ωB97M-V//r2SCAN+rVV10 run on monoclinic HfO2(001) ALD starting surface with 7.6 bridging hydroxyls (OH) per nm², reaction O-HfCl3* + H2O → O-HfCl2(OH)* + HCl (co-reactant's ligand exchange; following O-H* + HfCl4 → O-HfCl3* + HCl; the grafted Hf is bonded to two O and one OH of the surface; one surface proton has also moved), surface cell area 1.06 nm² (remark: r2SCAN+rVV10 missed its lab check on barriers; a higher saddle may lie on the way; a lower path may exist; no saddle was found; the barrier may be largely the molecule's release from another site) finished: transition-state energy relative to the adsorbed state = 1.55 eV
RPBE//rev-vdW-DF2 run on reaction Ru(CH2CHCHCH2)(PhEt)* → Ru(cyclo[C(CHCH3)CHCHCHCHCH])(CH2CHCHCH2)* + H* on Ru(0001), PhEt: ethylbenzene (remark: this method puts whole depositions too far uphill) finished: reaction energy E_rxn, non-interacting separate adsorbates = -0.66 eV